First-principles data

With DFT-r2SCAN, we obtain for Li₄Si₂PN₃ (Amm2) a calculated energy gap of 0.87 eV.

With PBE+U, we obtain for Ba_Rb in elpasolite Rb₂NaFeF₆ (1 of 8 replaced) a cell spin magnetic moment of 19 μ_B and a largest on-site spin moment of 4.144 μ_B.

With PET-OMAD-S (machine-learned potential), we obtain for Zn₂PBr (P3m1) a mean atomic volume of 23.3 A^3/atom.

As measured, Al0.2Ga0.8Sb (alloy, F-43m) has a band gap of 0.94 eV (300 K, cast ingot, p-type 8.6e17 to 2.8e18 cm-3, optical). With DFT-PBEsol, we obtain for Si_Sb (site 1 of 5) in Ga₄AlSb₅ (Cm) (1 of 15 replaced) a calculated widest DOS gap near the Fermi level EF of 0.401 eV and a calculated energy separation between the highest filled and lowest empty states of 0.000 eV.